Calculated properties

compound; symmetry; theory; plasma frequency [eV]; rms Fermi velocity [×10⁵ m/s]; resistivity times mean free path [×10⁻¹⁶ Ω m²]; lowest plasma frequency [eV]; highest plasma frequency [eV]; resistivity times mean free path along best axis [×10⁻¹⁶ Ω m²]
yttrium tungsten aluminum germanide (Y3WAl3Ge2); P-62m; r2SCAN; 1.88; 2.87; 41.6; 1.51; 2.47; 23.6